Simulation summary

non-crystalline InGaZnO4, O atom (bonded to 2 Ga and 2 Zn; 3.00 Å from the defect) at an O vacancy holding one H (charge +1; as H on metal; the missing O was bonded to 1 In and 3 Ga; nearest metals Ga at 2.0 Å, Ga at 2.3 Å, Ga at 2.4 Å, In at 2.5 Å and Ga at 3.7 Å)
functional: r2SCAN meta-GGA
remark: not checked against measurements; a learned potential made the glass; without the cell's charged background, about 0.2 eV higher per unit of positive charge; with the core hole its sign may differ
initial-state O 1s core-level shift (CLS) from the mean O binding energy in the defect-free film: 0.26 eV
initial-state ΔBE(O 1s) vs. the same atom without the defect: 0.01 eV

clean Ru(0001), tetrakis(ethylmethylamido)hafnium adsorbed on a full inhibitor layer of bis(dimethylamino)dimethylsilane (bound by SiMe2(NMe2)2 → SiC6H17N2* + ½ H2; 1.9 per nm²), A = 1.57 nm², P = 10 Pa
functional: transition-state theory on rev-vdW-DF2//r2SCAN+rVV10
remark: not checked against measurements; with estimated vibrations
base-10 logarithm of the equilibrium fractional coverage of the intact adsorbate at 250 °C, without reactions: -10.9

polar orthorhombic (Pca21) HfO2 with Ce on 6.25% of the cation sites, (001)-oriented film at -3% epitaxial strain, biaxial, one Hf30Ce2O64 special quasirandom structure, uniform switching in which polar layers become spacers and vice versa
functional: r2SCAN meta-GGA
remark: the same calculation in r2SCAN+rVV10 missed its lab check; real films switch at far lower fields
intrinsic coercive field from max. dE/dP along the path, forward switching: 18.2 MV/cm
intrinsic coercive field for backward switching, from the steepest slope of the energy path: 18.2 MV/cm

β-trisilicon tetranitride, pair made of carbon at the nitrogen position and phosphorus at the silicon position, charge +1, spin 1/2, on the N site with 3 Si at a mean 1.73 Å, about Cs symmetry, nucleus: P with 3 N at 1.66 Å and 1 C at 1.74 Å, part of the defect, 1.74 Å from the atom with the most spin
functional: r2SCAN on HSE06 geometries
Voronoi atomic spin population ρ: 0.026 electrons

reaction 3 Rh(CH2CHCH2)(CO)2(g) + 8 SiH3Cl(g) → Rh3Si4(s) + 3 CH3CHCH2(g) + 4 SiCl2(g) + 6 CO(g) + 21/2 H2(g)
functional: CCSD(T) with measured sublimation enthalpies and rev-vdW-DF2's formation energy of the solid
ΔHr at 298 K: -0.30 eV

an isolated pair of neutral Cu and Kr atoms, lowest electronic state found, classical scattering by the repulsive part of the potential, Cu striking Kr at rest, by laboratory energy
functional: scalar-relativistic r2SCAN
remark: not checked against measurements
Sn(E = 176 eV): 325 eV Å²
Sn(E = 527 eV): 614 eV Å²
Sn(E = 1758 eV): 1160 eV Å²
Sn(E = 5275 eV): 1790 eV Å²

Ruddlesden-Popper phase Ca4Zr3O10, at zero stress
functional: HSE06 on r2SCAN+rVV10 geometries
remark: not checked against measurements; the Ruddlesden-Popper cell can't hold tilts that may lower it
energy relative to 3 perovskite CaZrO3 + 1 rock-salt CaO: 222.1 meV per formula unit

aqueous-phase reaction between H2O and Si(OH)3(N(SiH3)2) producing Si(OH)4 and SiH3(NHSiH3), 1 M in pure H2O, no dissociation, no explicit solvent waters
functional: DLPNO-CCSD(T)/CBS//B3LYP-D4 plus ωB97M-V/SMD solvation
remark: checked against only a few measurements
ΔG of reaction (25 °C): -39.4 kJ/mol

gas-phase ion-pair formation e⁻ + EtCHO → CH2CHO⁻ + CH3⁺ + e⁻, parent molecule: propanal
functional: PBE0-D3(BJ)//ωB97X-D3(BJ)
remark: not checked against measurements
thermodynamic threshold (T = 0 K): 11.71 eV

amorphous phase of In-Ga-Zn-O with 1:1:4 cation stoichiometry, Zn atom (neighbours O at 1.96, 2.01 and 2.06 Å; H at 1.65 Å; nearest metal Zn at 2.91 Å; 1.65 Å from the defect) at interstitial H (charge -1; as H on metal; nearest metals Zn at 1.6 Å, Zn at 1.9 Å, Zn at 2.6 Å, Zn at 2.8 Å and Zn at 2.9 Å)
functional: r2SCAN meta-GGA
remark: not checked against measurements; a learned potential made the glass; usually not the lowest form at this charge; includes a lasting rearrangement of the glass; without the cell's charged background, about 0.2 eV higher per unit of positive charge; with the core hole its sign may differ
initial-state Zn 1s core-level shift (CLS) from the mean Zn binding energy in the defect-free film: 0.55 eV
initial-state ΔBE(Zn 1s) vs. the same atom without the defect: 0.27 eV

Si(100)-(2×1), with one OH and one H on each dimer, and every OH on the same side of the row, surface O atom (bonded to H and Si, and to Al of the adsorbate; 0.1 Å above the adsorbate-free surface's top heavy atom) beside reacted AlMe3 (split into C2H7AlO (with OH from the slab, on O) and CH3 (on Si)), coverage 0.85 per nm²
functional: r2SCAN on r2SCAN+rVV10 geometries
remark: other products may be lower
ground-state Bader charge of O: -1.50 e
atoms-in-molecules (AIM) charge on O with the core vacancy present and its charge counted: -1.03 e

Mo(CO) adsorbed on Si-terminated hexagonal MoSi2(10-11)
functional: optB88-vdW//rev-vdW-DF2
remark: the same calculation in rev-vdW-DF2 missed its lab check
formation energy relative to Mo(s), CH4(g), H2O(g) and H2(g): 2.06 eV

clean W(110), 1-hexene adsorbed, A = 1.13 nm², P = 10 Pa
functional: transition-state theory on rev-vdW-DF2//r2SCAN+rVV10
remark: this method missed its lab check on desorption
base-10 logarithm of the equilibrium fractional coverage of the intact adsorbate at 250 °C, without reactions: 0.0

Er-doped monoclinic HfO2 (P21/c) with Er on 6.25% of cation sites and charge-compensating vacancies on 1.56% of O sites, zero external stress, random alloy modelled by one Hf30Er2O63 SQS
functional: r2SCAN meta-GGA
remark: not checked against measurements
minimum pseudocubic lattice parameter: 5.147 Å
intermediate pseudocubic lattice constant: 5.188 Å
max(apc, bpc, cpc): 5.316 Å

a-In-Zn-O (cation ratio In:Zn = 1:2), In atom (neighbours O at 2.07, 2.09, 2.15, 2.34 and 2.36 Å; H at 2.18 Å; nearest metal Zn at 3.11 Å; 2.18 Å from the defect) at interstitial H (charge 0; as H on metal; nearest metals Zn at 1.8 Å, Zn at 2.0 Å, In at 2.2 Å, Zn at 3.1 Å and Zn at 3.1 Å)
functional: r2SCAN meta-GGA
remark: a learned potential made the glass; the structure isn't a minimum in HSE06; this form is never the stable one in HSE06
s-projected atomic spin population (PAW sphere): -0.006 electrons
p-orbital spin population in the atom's PAW sphere: -0.003 electrons
d contribution to the atomic spin moment inside the PAW sphere: 0.007 electrons

clean Si(001)-(2×1) with one subsurface C atom just below the reaction site, reaction BH3(g) → BH2* + H* (dissociative adsorption) at the two atoms of one dimer (bare Si and bare Si), A = 2.36 nm² per surface cell
functional: HSE06-D3(BJ)//r2SCAN+rVV10
remark: not checked against measurements
adsorption energy prior to reaction, negative for binding: -2.41 eV
reaction energy ΔE, separated reactants → product: -2.30 eV

amorphous SiO2 with 4.1 OH per nm², band of the Si-O stretch of OH bonded to Si (mixed with the motion of the slab's own bonds; one mode per cell) at the reacting site after the step O-H* + SiPh(OMe)3 → O-SiPh(OMe)2* + MeOH, 1.5 nm² cell
functional: DFT (PBEsol)
remark: not checked against measurements; one small patch, and a learned potential made the glass; the product may have lower forms
infrared intensity per cell for polarization perpendicular to the surface: 34 km/mol

rutile TiO2 with 1 In for Ti and 1 Ta for Ti in 8 formula units, lowest arrangement found, stress-free, space group P1
functional: DFT (PBEsol)
remark: not checked against measurements; functionals give different space groups
calculated electronic band gap: 2.05 eV

clean Mo(110), reaction [C2H5O]* + Mo(CO)6 → [C2H5O]Mo(CO)5* + CO at a full inhibitor layer of ethanol (bound by EtOH → C2H5O* + ½ H2; 5.9 per nm²), less one molecule per cell,, A = 1.54 nm² per cell
functional: r2SCAN+rVV10
remark: not checked against measurements; a structure isn't fully relaxed; from a constrained structure, not a true saddle; other bonds change too; the reference layer relaxed to a lower form; the true top may be higher
ETS relative to the separated reactants: 0.64 eV
surface reaction barrier starting from the adsorbed state: 4.33 eV

Hf(NEtMe)4 adsorbed on amorphous Al2O3 with 7.2 F per nm², molecular adsorption, coverage 0.45 nm⁻²
functional: r2SCAN+rVV10
remark: one small patch, and a learned potential made the glass; the surface is metastable, as it has a lower form; a bond of the surface opens
shortest Hf-F bond length between adsorbate and surface: 2.23 Å
shortest N-Al bond length between adsorbate and surface: 1.93 Å
largest-magnitude change in Hf-N bond length on adsorption (signed): 0.207 Å
largest-magnitude change in C-N bond length on adsorption (signed): 0.057 Å
largest-magnitude change in C-H bond length on adsorption (signed): -0.013 Å

wurtzite aluminium nitride (P63mc), chlorine at the nitrogen position, charge +1, spin 1/2, about Cs symmetry, nucleus: Cl with 4 Al at 2.28 to 2.46 Å, part of the defect, 2.46 Å from the atom with the most spin
functional: DD-PBE0 on HSE06 geometries
CQ(³⁵Cl): 5.21 MHz
Voronoi atomic spin population ρ: 0.001 electrons

clean Cu(111), C atom (in CH3O; bonded to 3 H and O) of reacted Ge(OMe)4 (split into C3H9GeO3 (on Cu) and CH3O (on Cu)), areal coverage of 1.14 per square nanometer
functional: r2SCAN on r2SCAN+rVV10 geometries
remark: other products may be lower
ground-state Bader charge of C: 0.45 e
atoms-in-molecules (AIM) charge on C with the core vacancy present and its charge counted: -0.60 e
Bader electrons gained by the adsorbate upon core-hole creation (overestimates the charge transfer): 0.54

asymmetric Σ3 [1-10] tilt grain boundary with (44-5)/(-2-27) boundary planes in fcc Al
functional: LAK + Landauer transport
remark: the same calculation in r2SCAN missed its lab check
specific resistance (resistance × area): 0.259 fΩ m²
electron reflection coefficient R (mean), (44-5) side incidence: 25.2 %
electron reflection coefficient R (mean), (-2-27) side incidence: 27.8 %
Landauer G/A: 1.023 ×10¹⁵ S/m²

clean Ta(110), O atom (in CO; bonded to C, and to 3 Ta of the surface) of the adsorbed product of the step Ru(dmbd)(CO)3 → Ru(dmbd)(CO)2* + CO* (dmbd = 2,3-dimethylbutadiene), areal coverage of 0.81 per square nanometer
functional: PBEsol ΔSCF on r2SCAN+rVV10 geometries
remark: its lab check passed, but had no case like this; the product may have lower forms
Fermi-referenced O 1s XPS binding energy calibrated to a single measured peak: 532.47 eV